Simulation summary

Q: What does DFT-PBE give for the (111) face of L12 Ni3Fe (Pm-3m) (6.0-Å-thick slab) (remark: doubtful: it includes the strain energy of another functional's geometry)?
A: The surface energy is 1.99 J/m2.

Q: What does AM05 give for the (11-20) surface of AgInGe2O6 (R-3) (10.4 Å film) (remark: doubtful: it includes the strain energy of another functional's geometry)?
A: The surface energy is 0.55 J/m2.

Q: What does DFT-PBE give for the (10-10) surface of delafossite CuInO2 (R-3m) (5.8 Å film)?
A: The surface energy is 1.16 J/m2.

Task: estimate the DFT-PBEsol result for the (11-20) face of layered LiTiO2 (7.2-Å-thick slab).
Answer: surface energy 1.66 J/m2

Q: What does DFT (LDA) give for the (110) face of Li2ClF (P4/mmm) (11.8-Å-thick slab)?
A: The surface energy is -0.03 J/m2.

Task: estimate the DFT (LDA) result for the (010) face of TaWMo2 (Cmm2) (4.6-Å-thick slab) (remark: doubtful: it includes the strain energy of another functional's geometry).
Answer: surface energy 3.28 J/m2

Task: estimate the DFT-PBEsol result for the (11-20) face of AgAl (R-3m) (13.3-Å-thick slab) (remark: doubtful: it includes the strain energy of another functional's geometry).
Answer: surface energy 1.05 J/m2

Q: What does DFT-PBEsol give for the (010) face of NaO2 (Pnnm) (13.9-Å-thick slab)?
A: The surface energy is 0.37 J/m2.